Crystal, Symmetry, System, Theory, Remark, Result
IrRhMn6N, #47, -, DFT (r2SCAN), the magnetic order is undecided, net magnetization 0.0 μ_B/atom
Cu4SiAs2P6, C2/c, -, hybrid DFT (HSE06), -, net magnetization 0.0 μ_B/atom
β-CaB4O7, -, -, evGW0 from r²SCAN, -, minimum vertical QP gap in eigenvalue-only self-consistent GW with fixed W (evGW0) 11.51 eV
ErIr2Si, I41/amd, no spin, DFT (PBE), -, ΔHf -1.0 eV/atom
InGd2Ge2, #127, element: H, DFT (r2SCAN), -, mean hydrogen binding energy in the H-filled host -0.07 eV
Ga2Pt2Y, #139, -, DFT (r2SCAN), -, net magnetization 0.0 μ_B/atom
Cs2CdFe(CN)6, Fm-3m, -, r²SCAN+rVV10, -, average volume per atom 19 A^3/atom
Na3Ba2NbN4, C2/c, -, r²SCANh, -, average volume per atom 18 A^3/atom